DFT results

[DFT (PBEsol)] In2Ga3AlN6 in P3m1, lead at the indium position (PbIn) (site 2 of 2), 1 out of 8: lattice parameter along the a axis = 3.281 Å, cell parameter along the c axis = 16.31 Å, average nearest-neighbor distance at the 4-coordinate dopant site = 2.189 Å, change in cell volume per atom = 0.946 %
[DFT (LDA)] MoAlB MAB phase in Cmcm, gallium at the aluminum position (GaAl), 25% Ga substitution: electronic density of states near the Fermi level (within about 0.4 eV) = 0.235 states/eV per atom
[DFT (PBEsol)] CSi7 in R3, arsenic at the silicon position (AsSi) (site 3 of 3), 1 out of 28: lattice parameter along the a axis = 8.803 Å, cell parameter along the c axis = 5.640 Å, average distance from the dopant site to its nearest neighbor = 2.140 Å, change in cell volume per atom = 0.773 %
[DFT (PBE)] WN in P63/mmc, Nb substituting for W (site 2 of 2), 1 in 16: lattice parameter along the a axis = 2.861 Å, cell parameter along the c axis = 11.63 Å, average nearest-neighbor distance at the 6-coordinate dopant site = 2.258 Å, change in cell volume per atom = 0.305 %
[PET-OMAD-S (machine-learned potential)] Mg2Zn2Cd2SSe5 in P3m1: K0 = 54 GPa
[DFT (PBEsol)] 2H-gallium arsenide, (11-20) facet, t_film = 8.0 Å: mean distance to the closest neighbouring atom = 2.436 Å, slab thickness between the outermost nuclei = 6.465 Å, shortest interatomic distance d_min = 2.419 Å
[DFT (LDA)] MgW in Cmmm, (1 0 0) facet, t_film = 6.7 Å: electron work function = 3.30 eV
[DFT (PBE)] indium arsenide in Pa-3, (0 0 1) facet, t_film = 3.7 Å: E_vac − E_VBM = 5.31 eV; vs observed: InAs (F-43m): ionisation energy 5.31 eV (photothreshold)
[PET-OMat-S (machine-learned potential)] platinum dialuminide in I4/mmm, copper at the platinum position (CuPt), doped at 1 in 8, biaxially strained by +1% in the (001) plane: substitutional energy = 2.15 eV
[DFT (r2SCAN)] Pb6CdHgSe2Te6 in Imm2 (remark: doubtful: it includes the strain energy of another functional's geometry): ΔEf = -0.46 eV atom⁻¹
[hybrid DFT (HSE06)] VNbO5 in C2/m: computed band-gap energy = 2.25 eV
[DFT (PBEsol)] WMo in Cmmm, (0 1 0) facet, t_film = 13.5 Å (remark: doubtful: it includes the strain energy of another functional's geometry): specific surface energy = 3.45 J m⁻²